(100)-oriented Si substrate (2×1, every dimer atom bonded to one H) relative to an amorphous SiO$_2$ substrate (4.1 OH/nm²), initial uptake of HfCl4 after the inhibitor trimethoxy(propyl)silane (100 Pa; a full layer wherever it stays), under 10 Pa of precursor / transition-state theory on rev-vdW-DF2//r²SCAN+rVV10 (no better than guessing on published processes) (remark: this method missed its lab check on sticking probabilities; first steps on ideal surfaces, not a film's selectivity; one patch of a glass that a learned potential made; the limits are for a further step that takes 1 s or no time; the slab has a lower form; this approach missed its lab check on selectivity) / lower bound of the common logarithm of the H-terminated Si to SiO$_2$ uptake-rate ratio at T = 150 °C -19.7 / lower bound of the common logarithm of the H-terminated Si to SiO$_2$ uptake-rate ratio at T = 250 °C -16.4 / lower bound of the common logarithm of the H-terminated Si to SiO$_2$ uptake-rate ratio at T = 350 °C -13.8 / log10 uptake rate ratio (H-terminated Si/SiO$_2$, 150 °C, upper bound) -13.4 / log10 uptake rate ratio (H-terminated Si/SiO$_2$, 250 °C, upper bound) -11.3 / log10 uptake rate ratio (H-terminated Si/SiO$_2$, 350 °C, upper bound) -9.5